Computed values

monoclinic OS2Sc2 (space group C2/m, #12) by the RPA on formation and cohesion (on r2SCAN's orbitals) -> formation energy E_f at the RPA level -2.69 eV atom⁻¹, RPA cohesive energy 5.85 eV atom⁻¹